Relaxed structures from a DFT study of an adlayer of C2H5 on Al/Ru-terminated RuAl(110)

They can include metastable forms and reference structures, such as a clean host or a free molecule. Learned potentials proposed many of the starting structures, and made any amorphous part.

A slab (Al32C12H30Ru32), relaxed in rev-vdW-DF2 with the first 32 atoms held:
106
Lattice="10.3674 0 0 -3.4558 9.7744 0 0 0 25" pbc="T T F"
Ru 0.864 1.222 6
Al 3.456 1.222 6
Ru 6.048 1.222 6
Al 8.639 1.222 6
Al 0 3.665 6
Ru 2.592 3.665 6
Al 5.184 3.665 6
Ru 7.776 3.665 6
Ru -0.864 6.109 6
Al 1.728 6.109 6
Ru 4.32 6.109 6
Al 6.912 6.109 6
Al -1.728 8.553 6
Ru 0.864 8.553 6
Al 3.456 8.553 6
Ru 6.048 8.553 6
Al 0 0 8.116
Ru 2.592 0 8.116
Al 5.184 0 8.116
Ru 7.776 0 8.116
Ru -0.864 2.444 8.116
Al 1.728 2.444 8.116
Ru 4.32 2.444 8.116
Al 6.912 2.444 8.116
Al -1.728 4.887 8.116
Ru 0.864 4.887 8.116
Al 3.456 4.887 8.116
Ru 6.048 4.887 8.116
Ru -2.592 7.331 8.116
Al 0 7.331 8.116
Ru 2.592 7.331 8.116
Al 5.184 7.331 8.116
Ru 0.888 1.217 10.23
Ru 6.083 1.183 10.181
Al 8.681 1.249 10.25
Al 3.471 1.262 10.207
Al 5.153 3.603 10.244
Ru 2.563 3.694 10.2
Ru 7.76 3.666 10.204
Ru -0.84 6.104 10.23
Al 1.743 6.149 10.207
Ru 4.355 6.07 10.181
Al 6.954 6.136 10.25
Al 3.425 8.491 10.244
Ru 0.835 8.581 10.2
Ru 6.032 8.553 10.204
Al -0.022 3.638 10.289
Al -1.749 8.526 10.288
Al 5.105 0.08 12.248
Al 6.934 2.382 12.224
Al 8.615 4.863 12.239
Al 3.377 4.967 12.248
Al 5.206 7.269 12.224
Al 6.887 9.75 12.239
Al 1.706 2.533 12.268
Ru 5.977 4.813 12.297
Al -0.022 7.42 12.269
Ru 4.249 9.7 12.298
Ru 2.596 0.135 12.421
Ru 0.867 5.022 12.421
Ru 9.45 2.413 12.543
Ru 4.303 2.559 12.522
Ru 7.722 7.301 12.543
Ru 2.575 7.446 12.521
H 0.071 1.944 13.99
H -1.657 6.832 13.989
H 6.081 4.434 14.107
H 4.353 9.318 14.107
C 5.11 3.759 14.182
C 3.381 8.644 14.181
C 8.327 2.695 14.403
C 6.598 7.584 14.403
C 2.297 0.201 14.572
H 7.438 2.09 14.626
C 0.57 5.088 14.572
H 5.708 6.979 14.626
H 5.554 2.889 14.704
H 3.823 7.773 14.702
H 5.462 0.494 14.75
H 8.178 3.724 14.752
H 1.211 4.229 14.845
H -0.459 4.778 14.812
H 3.732 5.381 14.751
H 6.45 8.613 14.752
H -0.522 9.114 14.845
H -2.189 9.67 14.811
C 9.584 2.068 14.855
C 7.854 6.954 14.854
H 9.477 1.041 15.226
H 2.093 2.287 15.205
C 4.226 4.499 15.193
H 7.746 5.926 15.223
H 0.359 7.173 15.204
C 2.497 9.385 15.192
H 3.729 1.643 15.355
H 1.997 6.534 15.358
C 2.667 1.381 15.457
H -0.198 2.69 15.547
C 0.936 6.269 15.458
H -1.928 7.574 15.547
H 3.439 3.852 15.596
H 1.708 8.739 15.593
H 4.829 4.86 16.049
H 3.1 9.742 16.049
H 2.478 1.163 16.528
H 0.743 6.051 16.528

A slab (Al32C16H40Ru32), relaxed in rev-vdW-DF2 with the first 32 atoms held:
120
Lattice="10.3674 0 0 -3.4558 9.7744 0 0 0 25" pbc="T T F"
Ru 0.864 1.222 6
Al 3.456 1.222 6
Ru 6.048 1.222 6
Al 8.639 1.222 6
Al 0 3.665 6
Ru 2.592 3.665 6
Al 5.184 3.665 6
Ru 7.776 3.665 6
Ru -0.864 6.109 6
Al 1.728 6.109 6
Ru 4.32 6.109 6
Al 6.912 6.109 6
Al -1.728 8.553 6
Ru 0.864 8.553 6
Al 3.456 8.553 6
Ru 6.048 8.553 6
Al 0 0 8.116
Ru 2.592 0 8.116
Al 5.184 0 8.116
Ru 7.776 0 8.116
Ru -0.864 2.444 8.116
Al 1.728 2.444 8.116
Ru 4.32 2.444 8.116
Al 6.912 2.444 8.116
Al -1.728 4.887 8.116
Ru 0.864 4.887 8.116
Al 3.456 4.887 8.116
Ru 6.048 4.887 8.116
Ru -2.592 7.331 8.116
Al 0 7.331 8.116
Ru 2.592 7.331 8.116
Al 5.184 7.331 8.116
Ru 0.872 1.214 10.207
Al 3.457 1.234 10.236
Ru 6.036 1.208 10.208
Al 8.632 1.228 10.247
Al 0.001 3.659 10.235
Ru 2.584 3.664 10.203
Al 5.175 3.656 10.245
Ru 7.776 3.666 10.227
Ru -0.854 6.116 10.192
Al 1.736 6.125 10.237
Ru 4.33 6.097 10.214
Al 6.921 6.106 10.241
Al -1.741 8.544 10.234
Al 3.457 8.548 10.24
Ru 0.85 8.567 10.217
Ru 6.049 8.566 10.217
Al 10.344 0.038 12.222
Al 1.755 2.415 12.192
Al 6.832 2.442 12.182
Al -1.645 4.894 12.161
Al 3.395 4.895 12.176
Al 5.244 7.298 12.174
Al -0.03 7.36 12.172
Al 1.738 9.749 12.231
Ru 7.768 0.144 12.522
Ru -0.724 2.503 12.539
Ru 4.254 2.47 12.549
Ru 6.07 4.862 12.453
Ru 0.875 5.02 12.522
Ru -2.574 7.314 12.536
Ru 2.736 7.384 12.514
Ru -0.873 9.762 12.643
H 7.127 4.585 13.926
H 5.03 5.109 13.971
H 4.532 1.625 14.114
C 7.764 1.687 14.106
H 8.662 2.421 14.123
C 4.368 4.134 14.093
H 1.212 4.153 14.103
C 7.716 5.623 14.057
C 0.936 6.614 14.057
H 0.128 7.389 14.109
H 1.848 7.36 14.08
H 5.286 7.41 14.084
C 4.252 7.856 14.088
H 7.477 8.087 14.072
H 4.553 8.974 14.135
H 6.934 2.44 14.157
C 0.645 3.128 14.158
H 3.402 4.682 14.246
H -1.646 5.149 14.2
C 3.604 0.903 14.314
H 1.541 2.485 14.319
C -1.929 8.799 14.274
H 0.028 0.501 14.831
H 2.876 1.539 14.841
H -1.234 8.159 14.837
H 1.655 9.237 14.971
C -2.658 9.658 15.315
C 4.277 0.044 15.392
C 7.731 1.116 15.536
H 5.676 3.082 15.529
C 4.73 3.642 15.506
C 7.322 6.047 15.482
C 0.93 6.127 15.516
H 6.336 6.53 15.52
C 3.839 7.542 15.537
C -0.015 3.156 15.551
H -0.909 3.797 15.587
H 8.572 0.444 15.746
H 6.806 0.55 15.69
H 1.728 5.401 15.728
H -0.032 5.657 15.748
H 3.691 6.461 15.664
H 1.492 0.559 15.837
H -0.32 2.15 15.849
H 2.912 8.044 15.837
H 0.109 9.111 15.842
H 3.941 2.985 15.9
H -2.311 6.752 15.898
H -3.147 9.034 16.088
H 4.674 0.666 16.215
H 4.83 4.49 16.206
H 7.289 5.173 16.158
H 1.054 6.97 16.217
H 7.753 1.924 16.29
H 0.689 3.515 16.321
H 4.622 7.858 16.25

A slab (Al32C16H40Ru32), relaxed in rev-vdW-DF2 with the first 32 atoms held:
120
Lattice="10.3674 0 0 -3.4558 9.7744 0 0 0 25" pbc="T T F"
Ru 0.864 1.222 6
Al 3.456 1.222 6
Ru 6.048 1.222 6
Al 8.639 1.222 6
Al 0 3.665 6
Ru 2.592 3.665 6
Al 5.184 3.665 6
Ru 7.776 3.665 6
Ru -0.864 6.109 6
Al 1.728 6.109 6
Ru 4.32 6.109 6
Al 6.912 6.109 6
Al -1.728 8.553 6
Ru 0.864 8.553 6
Al 3.456 8.553 6
Ru 6.048 8.553 6
Al 0 0 8.116
Ru 2.592 0 8.116
Al 5.184 0 8.116
Ru 7.776 0 8.116
Ru -0.864 2.444 8.116
Al 1.728 2.444 8.116
Ru 4.32 2.444 8.116
Al 6.912 2.444 8.116
Al -1.728 4.887 8.116
Ru 0.864 4.887 8.116
Al 3.456 4.887 8.116
Ru 6.048 4.887 8.116
Ru -2.592 7.331 8.116
Al 0 7.331 8.116
Ru 2.592 7.331 8.116
Al 5.184 7.331 8.116
Ru 0.87 1.218 10.197
Ru 6.048 1.23 10.205
Al 8.66 1.214 10.232
Al 3.464 1.257 10.245
Al 0.028 3.667 10.225
Ru 2.595 3.667 10.244
Al 5.19 3.677 10.247
Ru 7.796 3.667 10.209
Ru -0.844 6.12 10.234
Ru 4.309 6.12 10.213
Al 6.911 6.103 10.237
Al -1.759 8.516 10.199
Ru 0.855 8.546 10.227
Ru 6.022 8.543 10.194
Al 3.44 8.568 10.219
Al 1.723 6.107 10.255
Al 6.991 2.42 12.149
Al 5.087 0.112 12.196
Al 3.5 4.897 12.208
Al 8.607 4.929 12.2
Al 5.127 7.366 12.21
Ru -0.935 9.702 12.248
Al 6.893 9.718 12.182
Al 1.775 2.379 12.281
Al -0.033 7.286 12.355
Ru -0.797 2.3 12.525
Ru 0.749 4.798 12.517
Ru 6.083 4.783 12.545
Ru 2.582 7.233 12.521
Ru 7.62 7.282 12.492
Ru 4.176 9.717 12.501
Ru 4.269 2.512 12.583
C 6.123 3.149 14.049
H 9.099 3.244 14.025
H 1.87 4.811 14.019
H 5.214 9.693 14.022
H 5.294 2.302 14.057
H 6.999 2.442 14.059
C -0.664 4.233 14.136
H 5.789 5.649 14.133
C -0.93 8.159 14.056
H 2.282 8.152 14.094
C 2.703 9.235 14.098
H -0.95 9.321 14.069
H 5.182 0.007 14.193
C 9.148 0.984 14.197
C 2.128 5.94 14.203
C 6.266 6.721 14.15
H -2.03 7.95 14.195
H -1.554 4.901 14.28
H 5.312 7.299 14.271
H 1.995 2.618 14.421
C 3.102 2.574 14.478
H 1.221 6.369 14.629
H 8.378 1.526 14.767
H 3.381 3.577 14.816
H -2.84 9.71 14.818
H 4.093 5.445 15.056
C -0.135 0.626 15.224
C 3.125 5.854 15.364
C -0.344 7.854 15.446
H 2.917 0.625 15.458
H 0.399 1.528 15.547
C 6.152 3.594 15.523
H 0.715 8.134 15.527
C 3.27 9.36 15.526
C 3.409 1.592 15.608
H 0.831 3.485 15.581
C -0.073 4.105 15.552
H 7.803 6.19 15.64
C 6.877 6.775 15.563
H 4.481 1.39 15.744
H 7.063 4.176 15.714
H -0.437 6.789 15.689
H 4.205 8.796 15.657
H 6.938 0.636 15.771
H 5.289 4.204 15.81
H 3.31 6.856 15.772
H 7.114 7.81 15.843
H 0.204 5.084 15.963
H 9.782 0.168 16.126
H 6.173 2.724 16.202
H -0.809 3.658 16.244
H 2.73 5.232 16.19
H -0.881 8.402 16.243
H 6.171 6.389 16.318
H 2.547 8.996 16.277
H 3.038 1.993 16.572

A slab (Al32C16H40Ru32), relaxed in rev-vdW-DF2 with the first 32 atoms held:
120
Lattice="10.3674 0 0 -3.4558 9.7744 0 0 0 25" pbc="T T F"
Ru 0.864 1.222 6
Al 3.456 1.222 6
Ru 6.048 1.222 6
Al 8.639 1.222 6
Al 0 3.665 6
Ru 2.592 3.665 6
Al 5.184 3.665 6
Ru 7.776 3.665 6
Ru -0.864 6.109 6
Al 1.728 6.109 6
Ru 4.32 6.109 6
Al 6.912 6.109 6
Al -1.728 8.553 6
Ru 0.864 8.553 6
Al 3.456 8.553 6
Ru 6.048 8.553 6
Al 0 0 8.116
Ru 2.592 0 8.116
Al 5.184 0 8.116
Ru 7.776 0 8.116
Ru -0.864 2.444 8.116
Al 1.728 2.444 8.116
Ru 4.32 2.444 8.116
Al 6.912 2.444 8.116
Al -1.728 4.887 8.116
Ru 0.864 4.887 8.116
Al 3.456 4.887 8.116
Ru 6.048 4.887 8.116
Ru -2.592 7.331 8.116
Al 0 7.331 8.116
Ru 2.592 7.331 8.116
Al 5.184 7.331 8.116
Ru 0.878 1.214 10.191
Ru 6.042 1.238 10.218
Al 8.651 1.212 10.239
Al 0.02 3.648 10.248
Ru 7.787 3.667 10.216
Ru -0.867 6.099 10.194
Al 1.732 6.106 10.243
Ru 4.321 6.124 10.223
Al 6.902 6.095 10.246
Al -1.742 8.522 10.196
Ru 6.04 8.537 10.204
Ru 0.868 8.559 10.194
Al 3.451 8.565 10.212
Al 3.464 1.259 10.259
Ru 2.588 3.665 10.256
Al 5.184 3.68 10.251
Al 5.055 0.119 12.208
Al 6.981 2.434 12.181
Al 3.495 4.913 12.216
Al 8.602 4.927 12.2
Al 0 7.284 12.193
Al 5.175 7.356 12.241
Al 6.902 9.736 12.151
Al 1.773 2.372 12.301
Ru -0.924 9.642 12.293
Ru -0.808 2.294 12.515
Ru 0.713 4.83 12.52
Ru 2.585 7.24 12.52
Ru 4.12 9.696 12.496
Ru 4.27 2.541 12.585
Ru 6.088 4.856 12.592
Ru 7.741 7.346 12.646
C 9.401 0.709 14.036
H 1.835 4.859 14.047
H -0.79 9.368 14.032
H 8.384 0.136 14.095
H 5.304 2.314 14.072
H 7.016 2.508 14.119
H 9.234 3.139 14.098
C 6.11 3.181 14.102
C -0.684 4.217 14.134
C 2.617 9.269 14.109
H 6.629 9.603 14.066
H 1.593 9.732 14.14
H 5.985 5.652 14.215
C 2.145 5.969 14.209
H 2.312 8.161 14.151
C -1.619 8.517 14.227
H -1.65 4.764 14.251
H 1.937 2.713 14.402
C 6.824 6.468 14.368
C 3.045 2.625 14.46
H 1.272 6.44 14.661
H 3.355 3.621 14.792
H -0.286 6.906 14.82
H -2.358 9.115 14.782
H 7.614 5.908 14.893
H 4.143 5.524 14.996
H 5.248 7.838 14.996
C 3.171 5.892 15.339
C -0.867 7.707 15.288
C 6.115 7.319 15.426
H 2.716 0.728 15.512
C 9.523 1.206 15.488
C 3.09 9.548 15.549
C 3.308 1.646 15.607
C 6.07 3.619 15.579
C -0.098 4.281 15.561
H 6.737 0.846 15.692
H 4.361 1.348 15.701
H 0.149 1.644 15.652
H 8.767 1.962 15.741
H 0.818 3.686 15.673
H 5.173 4.195 15.833
H 6.948 4.237 15.817
H 0.144 5.311 15.844
H 3.33 6.896 15.755
H 6.793 8.078 15.841
H 4.011 9.014 15.807
H -0.179 8.329 15.891
H -1.563 7.224 15.99
H 9.405 0.374 16.204
H 2.813 5.25 16.167
H 6.093 2.747 16.255
H -0.829 3.913 16.3
H 5.76 6.708 16.276
H 2.318 9.249 16.281
H 3.024 2.111 16.571

A slab (Al32C16H40Ru32), relaxed in rev-vdW-DF2 with the first 32 atoms held:
120
Lattice="10.3674 0 0 -3.4558 9.7744 0 0 0 25" pbc="T T F"
Ru 0.864 1.222 6
Al 3.456 1.222 6
Ru 6.048 1.222 6
Al 8.639 1.222 6
Al 0 3.665 6
Ru 2.592 3.665 6
Al 5.184 3.665 6
Ru 7.776 3.665 6
Ru -0.864 6.109 6
Al 1.728 6.109 6
Ru 4.32 6.109 6
Al 6.912 6.109 6
Al -1.728 8.553 6
Ru 0.864 8.553 6
Al 3.456 8.553 6
Ru 6.048 8.553 6
Al 0 0 8.116
Ru 2.592 0 8.116
Al 5.184 0 8.116
Ru 7.776 0 8.116
Ru -0.864 2.444 8.116
Al 1.728 2.444 8.116
Ru 4.32 2.444 8.116
Al 6.912 2.444 8.116
Al -1.728 4.887 8.116
Ru 0.864 4.887 8.116
Al 3.456 4.887 8.116
Ru 6.048 4.887 8.116
Ru -2.592 7.331 8.116
Al 0 7.331 8.116
Ru 2.592 7.331 8.116
Al 5.184 7.331 8.116
Ru 0.85 1.217 10.19
Al 3.433 1.193 10.201
Ru 6.041 1.223 10.181
Al 8.624 1.226 10.241
Al 0.019 3.669 10.239
Ru 2.609 3.667 10.202
Ru 7.783 3.667 10.232
Ru -0.851 6.113 10.204
Al 1.754 6.106 10.249
Ru 4.318 6.103 10.24
Al 6.912 6.104 10.242
Al -1.74 8.543 10.239
Ru 0.858 8.55 10.209
Al 3.459 8.557 10.242
Ru 6.049 8.562 10.225
Al 5.193 3.688 10.261
Al 10.338 0.04 12.222
Al 1.725 2.414 12.163
Al 6.763 2.499 12.196
Al -1.637 4.891 12.18
Al 5.234 7.321 12.199
Al -0.031 7.356 12.186
Al 1.737 9.731 12.218
Ru 4.218 2.3 12.3
Al 3.52 4.834 12.313
Ru 7.76 0.203 12.527
Ru -0.744 2.505 12.536
Ru 0.942 5.017 12.54
Ru 2.73 7.405 12.531
Ru 6.031 4.905 12.558
Ru 7.781 7.291 12.562
Ru -0.921 9.742 12.617
H 7.069 4.682 14.019
C 7.748 1.766 14.095
H 4.302 1.934 14.064
H 6.896 2.498 14.135
H 8.618 2.543 14.083
C 0.626 3.143 14.134
H 1.258 4.144 14.096
C 7.769 5.652 14.093
C 0.974 6.61 14.077
H 0.104 7.315 14.144
H 1.817 7.439 14.078
H 5.237 7.567 14.131
C 4.212 8.03 14.094
H 7.513 8.07 14.102
H 4.569 9.143 14.116
C 3.528 1.046 14.234
H -1.63 5.088 14.182
H 1.489 2.462 14.286
C -1.926 8.825 14.284
C 4.761 4.943 14.415
H 3.668 5.165 14.387
H -0.004 0.496 14.838
H 2.745 1.58 14.797
H 5.17 5.895 14.757
H -1.2 8.222 14.849
H 1.718 9.52 14.815
C 4.303 0.236 15.274
C -2.678 9.667 15.322
C 7.739 1.26 15.547
H 4.198 3.131 15.524
C -0.005 3.184 15.538
C 1.04 6.127 15.536
C 7.541 6.108 15.547
H 5.936 3.463 15.574
H -0.882 3.845 15.6
C 4.943 3.936 15.554
C 3.764 7.841 15.559
H 6.808 0.722 15.745
H 1.867 5.426 15.718
H 6.643 6.731 15.67
H 0.222 9.226 15.727
H 1.461 0.581 15.843
H 8.572 0.584 15.774
H -0.326 2.183 15.835
H 0.103 5.628 15.803
H 3.571 6.784 15.768
H 2.858 8.404 15.807
H -1.97 6.7 15.898
H 4.67 0.875 16.1
H -3.153 9.038 16.099
H 7.439 5.243 16.226
H 1.161 6.977 16.229
H 7.786 2.101 16.261
H 0.725 3.519 16.294
H 4.555 8.172 16.255
H 4.818 4.45 16.526

A slab (Al32C18H45Ru32), relaxed in rev-vdW-DF2 with the first 32 atoms held:
127
Lattice="10.3674 0 0 -3.4558 9.7744 0 0 0 25" pbc="T T F"
Ru 0.864 1.222 6
Al 3.456 1.222 6
Ru 6.048 1.222 6
Al 8.639 1.222 6
Al 0 3.665 6
Ru 2.592 3.665 6
Al 5.184 3.665 6
Ru 7.776 3.665 6
Ru -0.864 6.109 6
Al 1.728 6.109 6
Ru 4.32 6.109 6
Al 6.912 6.109 6
Al -1.728 8.553 6
Ru 0.864 8.553 6
Al 3.456 8.553 6
Ru 6.048 8.553 6
Al 0 0 8.116
Ru 2.592 0 8.116
Al 5.184 0 8.116
Ru 7.776 0 8.116
Ru -0.864 2.444 8.116
Al 1.728 2.444 8.116
Ru 4.32 2.444 8.116
Al 6.912 2.444 8.116
Al -1.728 4.887 8.116
Ru 0.864 4.887 8.116
Al 3.456 4.887 8.116
Ru 6.048 4.887 8.116
Ru -2.592 7.331 8.116
Al 0 7.331 8.116
Ru 2.592 7.331 8.116
Al 5.184 7.331 8.116
Al 3.397 1.175 10.221
Ru 6.007 1.269 10.211
Ru 7.81 3.646 10.195
Al 0.046 3.696 10.179
Ru 2.626 3.655 10.173
Al 5.227 3.704 10.249
Ru -0.871 6.117 10.185
Al 1.743 6.094 10.238
Ru 4.313 6.096 10.207
Al 6.917 6.088 10.233
Ru 0.854 8.526 10.211
Al 3.462 8.583 10.248
Ru 0.813 1.211 10.279
Al 8.582 1.162 10.278
Al -1.741 8.577 10.267
Ru 6.062 8.552 10.262
Al 1.702 2.494 12.183
Al 6.921 2.487 12.249
Al -1.621 4.869 12.18
Al 0.016 7.314 12.215
Al 5.231 7.267 12.171
Al 1.711 9.743 12.15
Ru 4.267 2.366 12.267
Ru -0.854 2.529 12.319
Al 3.518 4.856 12.289
Ru 0.981 4.905 12.432
Ru 2.728 7.358 12.392
Al 6.787 9.767 12.368
Ru 6.054 4.848 12.549
Ru 7.813 7.192 12.476
Ru 7.594 0.077 12.584
Ru 2.694 0.005 12.731
H 1.26 7.914 13.831
H 3.614 2.592 14.007
H 7.099 4.67 14.01
C 4.181 7.95 13.991
C 7.73 5.686 14.107
H 5.206 7.494 14.098
C -2.758 9.066 14.109
H 4.553 9.075 14.137
H 5.541 1.391 14.178
C 2.877 1.707 14.181
H 1.916 2.27 14.228
H -2.559 7.945 14.183
C 0.542 8.709 14.231
C 6.634 1.254 14.306
H 6.997 2.305 14.279
H 3.728 4.892 14.347
H -1.674 5.154 14.264
H -1.68 9.397 14.304
C 4.837 4.855 14.384
C 9.485 2.413 14.479
C 1.194 5.244 14.546
H 9.015 1.431 14.559
H 0.205 2.258 14.568
H 0.097 5.379 14.609
H 1.265 9.467 14.561
H 5.098 5.856 14.719
H 1.629 6.235 14.686
H -0.568 7.115 15.176
H 4.897 2.878 15.348
C 3.563 7.625 15.364
C 5.188 3.911 15.527
C 7.378 6.199 15.516
H 3.431 6.546 15.482
C -0.059 8.036 15.466
H 2.588 8.093 15.492
H 5.925 9.083 15.524
C 6.983 9.368 15.486
H 6.445 6.773 15.557
H 0.122 0.663 15.722
C 3.102 1.378 15.671
C 9.034 3.23 15.675
H 7.948 3.371 15.69
H 6.261 3.889 15.728
C 1.631 4.403 15.734
C 6.838 0.87 15.783
H 1.205 3.395 15.752
H -0.869 4.219 15.764
H 2.719 4.302 15.805
H 4.044 0.86 15.882
H -2.198 6.851 15.893
H 7.863 0.557 16.02
H -0.772 8.669 16.002
H 6.162 0.071 16.105
H 2.28 0.762 16.052
H 7.295 5.378 16.242
H 0.725 7.755 16.192
H 4.21 7.964 16.193
H 3.099 2.296 16.273
H -2.879 8.826 16.302
H 6.616 1.737 16.427
H 4.702 4.24 16.466
H 9.283 2.689 16.611
H 1.308 4.895 16.674

A slab (Al32C18H45Ru32), relaxed in rev-vdW-DF2 with the first 32 atoms held:
127
Lattice="10.3674 0 0 -3.4558 9.7744 0 0 0 25" pbc="T T F"
Ru 0.864 1.222 6
Al 3.456 1.222 6
Ru 6.048 1.222 6
Al 8.639 1.222 6
Al 0 3.665 6
Ru 2.592 3.665 6
Al 5.184 3.665 6
Ru 7.776 3.665 6
Ru -0.864 6.109 6
Al 1.728 6.109 6
Ru 4.32 6.109 6
Al 6.912 6.109 6
Al -1.728 8.553 6
Ru 0.864 8.553 6
Al 3.456 8.553 6
Ru 6.048 8.553 6
Al 0 0 8.116
Ru 2.592 0 8.116
Al 5.184 0 8.116
Ru 7.776 0 8.116
Ru -0.864 2.444 8.116
Al 1.728 2.444 8.116
Ru 4.32 2.444 8.116
Al 6.912 2.444 8.116
Al -1.728 4.887 8.116
Ru 0.864 4.887 8.116
Al 3.456 4.887 8.116
Ru 6.048 4.887 8.116
Ru -2.592 7.331 8.116
Al 0 7.331 8.116
Ru 2.592 7.331 8.116
Al 5.184 7.331 8.116
Al 3.399 1.175 10.221
Ru 6.008 1.269 10.211
Ru 7.81 3.645 10.194
Al 0.047 3.695 10.179
Ru 2.626 3.654 10.173
Al 5.227 3.704 10.249
Ru -0.87 6.116 10.185
Al 1.744 6.094 10.24
Ru 4.314 6.096 10.207
Al 6.918 6.088 10.233
Ru 0.854 8.526 10.211
Al 3.463 8.583 10.248
Ru 0.814 1.21 10.279
Al 8.583 1.162 10.279
Al -1.739 8.577 10.267
Ru 6.064 8.551 10.262
Al 1.705 2.493 12.183
Al 6.924 2.487 12.249
Al -1.621 4.867 12.178
Al 0.018 7.314 12.216
Al 5.233 7.266 12.172
Al 1.711 9.743 12.15
Ru 4.27 2.367 12.267
Ru -0.851 2.529 12.319
Al 3.519 4.857 12.289
Ru 0.982 4.902 12.435
Ru 2.73 7.36 12.392
Al 6.788 9.766 12.369
Ru 7.816 7.191 12.477
Ru 7.596 0.077 12.583
Ru 6.055 4.847 12.551
Ru 2.695 0.007 12.733
H 1.262 7.924 13.836
H 3.621 2.597 14.007
H 7.099 4.67 14.011
C 4.183 7.948 13.991
C 7.736 5.683 14.106
H 5.208 7.491 14.097
C -2.758 9.066 14.112
H 4.556 9.073 14.136
H 5.546 1.397 14.176
C 2.878 1.716 14.179
H 1.921 2.285 14.223
H -2.553 7.946 14.184
C 0.545 8.72 14.236
C 6.638 1.254 14.306
H 7.007 2.303 14.28
H -1.671 5.144 14.26
H -1.681 9.402 14.306
H 3.734 4.888 14.351
C 4.843 4.853 14.389
C 9.491 2.408 14.48
C 1.193 5.251 14.546
H 9.019 1.427 14.56
H 0.21 2.25 14.569
H 0.096 5.384 14.604
H 1.268 9.479 14.56
H 5.102 5.855 14.724
H 1.627 6.243 14.684
H -0.547 7.12 15.193
H 4.912 2.874 15.35
C 3.565 7.625 15.364
C 5.194 3.909 15.532
C 7.392 6.196 15.516
H 3.432 6.546 15.483
C -0.052 8.051 15.475
H 2.591 8.094 15.492
H 5.926 9.071 15.529
C 6.982 9.362 15.49
H 6.456 6.766 15.562
H 0.114 0.656 15.728
C 3.097 1.388 15.671
C 9.039 3.225 15.676
H 7.953 3.366 15.689
H 6.266 3.896 15.74
C 1.631 4.412 15.735
C 6.837 0.867 15.784
H 1.21 3.401 15.751
H -0.864 4.214 15.765
H 2.72 4.318 15.807
H 4.035 0.864 15.884
H -2.185 6.853 15.887
H 7.856 0.537 16.02
H -0.776 8.679 16.003
H 6.147 0.08 16.106
H 2.269 0.779 16.051
H 7.317 5.377 16.244
H 0.733 7.789 16.208
H 4.212 7.963 16.193
H 3.101 2.307 16.271
H -2.875 8.822 16.305
H 6.63 1.737 16.428
H 4.701 4.232 16.47
H 9.286 2.684 16.613
H 1.304 4.903 16.674

A slab (Al32C18H45Ru32), relaxed in rev-vdW-DF2 with the first 32 atoms held:
127
Lattice="10.3674 0 0 -3.4558 9.7744 0 0 0 25" pbc="T T F"
Ru 0.864 1.222 6
Al 3.456 1.222 6
Ru 6.048 1.222 6
Al 8.639 1.222 6
Al 0 3.665 6
Ru 2.592 3.665 6
Al 5.184 3.665 6
Ru 7.776 3.665 6
Ru -0.864 6.109 6
Al 1.728 6.109 6
Ru 4.32 6.109 6
Al 6.912 6.109 6
Al -1.728 8.553 6
Ru 0.864 8.553 6
Al 3.456 8.553 6
Ru 6.048 8.553 6
Al 0 0 8.116
Ru 2.592 0 8.116
Al 5.184 0 8.116
Ru 7.776 0 8.116
Ru -0.864 2.444 8.116
Al 1.728 2.444 8.116
Ru 4.32 2.444 8.116
Al 6.912 2.444 8.116
Al -1.728 4.887 8.116
Ru 0.864 4.887 8.116
Al 3.456 4.887 8.116
Ru 6.048 4.887 8.116
Ru -2.592 7.331 8.116
Al 0 7.331 8.116
Ru 2.592 7.331 8.116
Al 5.184 7.331 8.116
Ru 0.859 1.232 10.213
Al 3.433 1.178 10.213
Al 0.009 3.666 10.223
Ru 2.604 3.677 10.201
Al 5.213 3.713 10.193
Ru -0.852 6.108 10.186
Al 1.731 6.088 10.218
Ru 4.291 6.121 10.223
Al 6.912 6.093 10.22
Ru 0.895 8.525 10.213
Ru 6.044 8.536 10.193
Al -1.717 8.557 10.235
Al 3.466 8.595 10.24
Al 8.616 1.204 10.279
Ru 6.043 1.257 10.273
Ru 7.759 3.634 10.262
Al 6.926 9.711 12.135
Al 5.114 0.024 12.212
Al 1.799 2.429 12.242
Ru 4.411 2.479 12.21
Al -1.733 4.93 12.155
Al 3.492 4.871 12.248
Al 0.022 7.293 12.155
Al 5.133 7.372 12.182
Ru -0.791 2.502 12.341
Ru 2.586 0.039 12.541
Ru -2.507 7.299 12.495
Ru 0.891 4.902 12.584
Ru 6.072 5.073 12.571
Ru 2.542 7.374 12.635
Ru 4.377 9.701 12.582
Al 6.961 2.415 12.678
H 9.004 3.43 13.863
H -0.28 8.971 13.933
H 9.836 1.408 13.959
H 4.407 2.881 14.012
C 4.426 4.037 13.995
C -1.079 8.015 13.99
H 6.935 9.543 14.016
H 6.867 0.092 14.149
C 9.43 0.342 14.106
C -0.495 4.155 14.129
H -0.246 7.29 14.111
H 6.905 7.446 14.115
H 5.531 4.148 14.194
H 1.784 4.979 14.186
C 1.672 6.146 14.209
C 6.263 6.493 14.215
H 1.975 2.328 14.313
H 2.795 6.35 14.281
C 2.855 8.832 14.278
C 2.215 1.242 14.386
H -1.134 5.034 14.371
H 5.276 6.98 14.354
H 1.857 9.25 14.527
H 1.301 0.821 14.813
H 8.155 2.173 14.838
C 7.17 2.641 14.803
H 7.38 3.708 14.95
H 4.243 1.614 15.103
C 3.767 4.382 15.341
H 0.358 2.565 15.377
H 2.729 4.037 15.39
C -1.617 8.11 15.421
C 3.307 1.177 15.45
C -0.009 3.589 15.477
H 4.485 8.005 15.476
H -2.523 8.713 15.512
C 9.249 0.262 15.639
H 3.787 5.455 15.567
H 7.617 5.486 15.643
C 6.607 5.915 15.6
H 0.009 6.102 15.637
C 1.029 6.487 15.553
C 3.437 8.278 15.59
H 3.565 0.153 15.744
H 0.986 7.566 15.741
H -1.837 7.11 15.794
H 0.799 4.168 15.932
H 5.917 5.121 15.894
H 8.285 0.621 15.998
H 6.101 1.095 15.962
C 6.426 2.141 16.039
H 2.924 7.394 15.957
H 5.92 9.008 15.998
H 10.028 0.859 16.143
H -0.882 8.528 16.121
H -0.843 3.573 16.201
H 4.281 3.885 16.177
H 5.534 2.724 16.281
H 3.001 1.705 16.375
H 1.593 6.04 16.393
H 6.537 6.693 16.381
H 3.376 9.019 16.403
H 7.079 2.21 16.932
